Calculations on VNO$_{2}$F$_{6}$ [No. 65] (P = 4 GPa) with r2SCAN+D3(BJ) yield a lowest optical phonon at the zone centre (negative if imaginary) of -26.11 cm⁻¹.
With LDA, we obtain for Zr$_{2}$RuSi$_{2}$ [No. 71] (uniaxial strain ∥ [001]: +1%) a density of states within about 0.2 eV of the Fermi level of 0.585 states/eV per atom.